crystal, system, functional, remark, result
amorphous In-Zn oxide (In:Zn = 2:1), "O atom (neighbours In at 2.00 Å (which has 4 O), In at 2.08 Å (5 O), In at 2.11 Å (5 O)), defect-free, quenched sample 7, 1 eV broadening, energy scale calibrated to ZnO's measured peak", LAK with a full core hole on r2SCAN geometries, such values missed their lab check; a learned potential made the glass, oxygen K-edge photoabsorption onset (defined by σ reaching 0.25 Mb) 530.71 eV; normalized first moment of the O K-edge XAS spectrum over 528–548 eV 538.27 eV; energy of the absorption maximum in the single-peaked O K-edge spectrum 536.4 eV
Si0.5Ge0.5(100)-(2×1) with one Cl per dimer atom, "etch step H(g) → H (on its neighbour Si), with the surface's Si-Si parted (the first reaction of H• near the Si-Si back bond of (*Ge)(*GeCl)(*Si)SiCl), 1.22 nm² surface cell", r2SCAN+rVV10, one random arrangement of the alloy; the saddle may be that of another motion, "r(Si-H) at the TS, bond formed 4.21 Å; lower limit of the imaginary vibrational frequency at the transition state 187 cm^-1"
reaction Sc(Me-amd)3(g) + SiH3N(CH3)2(g) → ScSi(s) + CH3NCH2(g) + 3 C2H4(g) + 6 HCN(g) + 13/2 H2(g), "Me-amd: N,N'-dimethylacetamidinate", ωB97M-V with measured sublimation enthalpies and rev-vdW-DF2's formation energy of the solid, this method missed its lab check, heat of reaction at 298 K (ΔH) 13.67 eV
gaseous Hf(NiPr2)(OMe)3, name: (diisopropylamido)trimethoxohafnium, binary-encounter-Bethe (BEB) theory on G0W0 levels//ωB97X-D3(BJ), not checked against measurements, total ionization cross section at an incident electron energy of 50 eV 37.6 Å²; total ionization cross section at an incident electron energy of 70 eV 40.1 Å²; total ionization cross section at an incident electron energy of 100 eV 39.3 Å²; total ionization cross section at an incident electron energy of 200 eV 31.5 Å²; total ionization cross section at an incident electron energy of 500 eV 18.6 Å²; total ionization cross section at an incident electron energy of 1000 eV 11.3 Å²